| formula | space group | case | functional | result |
|---|---|---|---|---|
| monoclinic ordered HfS1.25Te0.75 | #6 | +1.6% [100] uniaxial strain, lateral dimensions fixed | rVV10 | lowest optical-branch frequency at the BZ center (negative for an imaginary mode) 17.18 cm⁻¹ |
| argyrodite Li6PO5Cl | - | - | r2SCAN+D4 | lowest optical-branch frequency at the BZ center (negative for an imaginary mode) -103.1 cm⁻¹; mean clamped-ion dielectric constant 2.601; polarization-averaged long-wavelength refractive index 1.613; Δn (ne − no) 0.000 |
| monoclinic ordered PbSe0.8Te0.2 | #12 | +1.5% axial strain in the [001] direction | SevenNet-0 (machine-learned potential) | lowest optical-branch frequency at the BZ center (negative for an imaginary mode) 31.11 cm⁻¹ |
| NbCu2Ag | P4/mmm | - | PET-OMAD-S (machine-learned potential) | lowest optical-branch frequency at the BZ center (negative for an imaginary mode) 103.1 cm⁻¹ |
| orthorhombic Hf3TaC2N2 | #65 | - | PET-OMat-S (machine-learned potential) | lowest optical-branch frequency at the BZ center (negative for an imaginary mode) 74.58 cm⁻¹ |
| L12 Fe3Ge | - | under biaxial strain of -1.6% in the (001) plane | DFT-HSE06 | lowest optical-branch frequency at the BZ center (negative for an imaginary mode) 188.2 cm⁻¹ |
| tetragonal Ta4AlW5 | #123 | +1% biaxial strain parallel to (001), zero out-of-plane strain | SevenNet-0 (machine-learned potential) | lowest optical-branch frequency at the BZ center (negative for an imaginary mode) 41.79 cm⁻¹ |
| hexagonal ZrN | #189 | - | DFT-PBEsol | lowest optical-branch frequency at the BZ center (negative for an imaginary mode) 144.0 cm⁻¹ |
| tetragonal LiCuC2 | #123 | - | rev-vdW-DF2 | lowest optical-branch frequency at the BZ center (negative for an imaginary mode) 177.8 cm⁻¹ |
| monoclinic ordered AlSCl0.5Br0.5 | #8 | under biaxial strain of +2.4% in the (010) plane | HSE06+D3 | lowest optical-branch frequency at the BZ center (negative for an imaginary mode) 49.06 cm⁻¹ |
| tetragonal Fe4Ir | #87 | +3% [110] uniaxial strain, lateral dimensions fixed | DFT-r2SCAN | lowest optical-branch frequency at the BZ center (negative for an imaginary mode) 154.8 cm⁻¹ |
| A15 Cr3Si | - | -3.6% biaxial strain parallel to (001), zero out-of-plane strain | DFT-HSE06 | lowest optical-branch frequency at the BZ center (negative for an imaginary mode) 240.0 cm⁻¹ |
| tetragonal SrHfAu2 | #123 | - | DFT-r2SCAN | lowest optical-branch frequency at the BZ center (negative for an imaginary mode) 64.56 cm⁻¹ |
| triclinic NbTe2Br2 | #2 | under biaxial strain of +3% in the (001) plane | rVV10 | lowest optical-branch frequency at the BZ center (negative for an imaginary mode) 49.96 cm⁻¹ |
| tetragonal Sc2AgAl | #123 | - | PET-OMat-S (machine-learned potential) | lowest optical-branch frequency at the BZ center (negative for an imaginary mode) 116.1 cm⁻¹ |
| rhombohedral Ni3Cu2 | #166 | P = 8 GPa | MACE-MPA-0 (machine-learned potential) | lowest optical-branch frequency at the BZ center (negative for an imaginary mode) 79.59 cm⁻¹ |
| orthorhombic Rb2ZnI3Cl | #71 | - | DFT (LDA) | lowest optical-branch frequency at the BZ center (negative for an imaginary mode) 29.40 cm⁻¹ |
| CaIn2O4 | Cmcm | +1% biaxial strain in the (100) plane | DFT-HSE06 | lowest optical-branch frequency at the BZ center (negative for an imaginary mode) 52.25 cm⁻¹ |
| trigonal BaTa2O6 | #162 | - | DFT-PBEsol | lowest optical-branch frequency at the BZ center (negative for an imaginary mode) 32.27 cm⁻¹ |
| tetragonal Pt2NiRu5 | #139 | - | PET-OMat-S (machine-learned potential) | lowest optical-branch frequency at the BZ center (negative for an imaginary mode) 103.2 cm⁻¹ |
| orthorhombic Zn2CdSe2Te | #36 | - | PET-MAD-S 1.6 (machine-learned potential) | lowest optical-branch frequency at the BZ center (negative for an imaginary mode) 40.71 cm⁻¹ |
| hexagonal AlAgZn | #187 | lattice parameters set to MgAgZn values | DFT-r2SCAN | lowest optical-branch frequency at the BZ center (negative for an imaginary mode) -31.16 cm⁻¹ |
| orthorhombic CS2 | #64 | P = 1.5 GPa | rev-vdW-DF2 | lowest optical-branch frequency at the BZ center (negative for an imaginary mode) 56.51 cm⁻¹ |
| BeTe | F-43m | -1.5% uniaxial strain along [110] | GFN1-xTB (tight binding) | lowest optical-branch frequency at the BZ center (negative for an imaginary mode) 632.9 cm⁻¹ |